DFT results

At the r2SCAN+rVV10 level, the reaction O-H* + SiHCl3 → O-SiHCl2* + HCl on dried a-SiO2 substrate with strained Si exposed at the surface and free OH at 1.4 groups/nm² (1.45 nm² cell) (remark: one patch of a glass that a learned potential made; the slab has a lower form) shows a d_TS(H–Cl) of the bond formed in the reaction of 1.83 Å, a d_TS(Si–O) of the bond formed in the reaction of 1.78 Å, an O–H separation at the saddle point for the bond that breaks of 1.04 Å, a Si–Cl separation at the saddle point for the bond that breaks of 2.44 Å and a lower bound on the magnitude of the imaginary vibrational frequency at the transition state of 126 1/cm.